DFT results

Formula, System, Functional, Remark, Initial-state Zn 1s core-level binding energy shift relative to the Zn average in the defect-free film [eV], "Zn 1s binding energy shift without final-state effects, relative to the same atom in the absence of the defect [eV]"
amorphous In-Zn oxide (In:Zn = 1:3), "Zn atom (bonded to 4 O; 2.48 Å from the defect) at interstitial H (charge +1; as a hydroxyl; nearest metals Zn at 2.3 Å, Zn at 2.5 Å, In at 2.8 Å, In at 2.8 Å and In at 3.0 Å)", r²SCAN, "not checked against measurements; a learned potential made the glass; includes a lasting rearrangement of the glass; without the cell's charged background, about 0.2 eV higher per unit of positive charge; with the core hole its sign may differ", -0.01, -0.23
amorphous In-Zn oxide (In:Zn = 1:5), "Zn atom (bonded to 4 O; 2.81 Å from the defect) at an O vacancy holding one H (charge +1; as H on metal; the missing O was bonded to 2 In and 2 Zn; nearest metals Zn at 2.0 Å, In at 2.2 Å, Zn at 2.3 Å, In at 2.4 Å and In at 2.8 Å)", r²SCAN, "not checked against measurements; a learned potential made the glass; without the cell's charged background, about 0.2 eV higher per unit of positive charge; with the core hole its sign may differ", 0.07, 0.12
amorphous Ga-Zn oxide (Ga:Zn = 1:2), "Zn atom (bonded to 4 O; 2.26 Å from the defect) at an O vacancy (charge +2; the missing O was bonded to 1 Ga and 3 Zn; nearest metals Ga at 1.8 Å, Zn at 2.2 Å, Zn at 2.3 Å, Zn at 2.3 Å and Zn at 3.1 Å)", r²SCAN, "not checked against measurements; a learned potential made the glass; without the cell's charged background, about 0.2 eV higher per unit of positive charge; with the core hole its sign may differ", 0.44, 0.87
amorphous InGaZnO4 of low density (5.24 g/cm³), "Zn atom (bonded to 4 O; 3.27 Å from the defect) at an O vacancy holding one H (charge -1; as H on metal; the missing O was bonded to 1 In, 1 Ga and 1 Zn; nearest metals Ga at 1.5 Å, Zn at 1.7 Å, In at 2.3 Å, Zn at 3.0 Å and Zn at 3.3 Å)", r²SCAN, "not checked against measurements; a learned potential made the glass; it may ionize in a larger cell; metals trap two of the electrons, and in HSE06 such forms are almost never as stable as charge +1; without the cell's charged background, about 0.2 eV higher per unit of positive charge; with the core hole its sign may differ", -0.18, -0.03